Computed values

Formula & System & Functional & Remark & Result \\
\hline
amorphous-phase Ga$_2$O$_3$ & O atom (bonded to 3 Ga; 2.41 Å from the defect) at interstitial H (charge -1; as H on metal; nearest metals Ga at 1.6 Å, Ga at 1.9 Å, Ga at 2.8 Å, Ga at 2.9 Å and Ga at 2.9 Å) & HSE06 on r²SCAN geometries & such values missed their lab check; a learned potential made the glass; usually not the lowest form at this charge & quadrupole coupling C_Q of ¹⁷O 6.00 MHz \\
solid Mn(CO)5Br & molecular crystal, space group Pnma, 4 formula units per primitive cell & rev-vdW-DF2 & this method missed its lab check on differences between like compounds; melting and decomposition are ignored; this method overstates metal-organics' vapor pressures, on average over tenfold; this functional's sublimation energies depend on the pseudopotentials & log10 of the vapor pressure in Pa (-25 °C) -0.1; log10 of the vapor pressure in Pa (25 °C) 2.5; log10 of the vapor pressure in Pa (75 °C) 4.4; sublimation temperature at a vapor pressure of 1 Torr 289 K \\
fluorine loss from adsorbed TiF$_2$ (TiF$_2$* → TiF* + F*) on the Si/Ti-terminated C54-TiSi$_2$(131) slab with bulk axes a < b < c & - & rev-vdW-DF2 & the saddle has no imaginary mode on a rigid slab; the surface itself rearranges & Ti-F distance in the transition state (breaking bond) 3.19 Å; net Bader charge on the adsorbate in the transition state -0.15 e; zero-point correction to the forward barrier -0.01 eV \\
w-AlN & Co-for-Al substitution, q = -1, S = 3/2, n$_{def}$ = 1×10²⁰ cm⁻³, without phonon–carrier scattering, orientational average & PBEsol (partly with r²SCAN force constants) + T-matrix and Boltzmann transport & the same calculation in r2SCAN missed its lab check on dopants that give free carriers; the defect's scattering is probably a little low; leaves out scattering by the defect's spin or reorientation & lattice thermal conductivity at 300 K (with only the defect's force-constant change) 202 W/(m K) \\